Q: What does dielectric-dependent PBE0 give for an amorphous Al0.7Sc0.3O1.5 gate dielectric on GaN (remark: a learned potential made the glass)?
A: The calculated energy gap of the insulator is 6.78 eV.